Computed values

According to r²SCAN+rVV10, Rb5CuSb2 (rubidium copper antimonide) (R-3m, #166) has a volume of 38.8 Å³ per atom.

According to r²SCAN, LaTa4O12 (lanthanum tantalum oxide) (Im-3m, #229) has a volume of 14.4 Å³ per atom.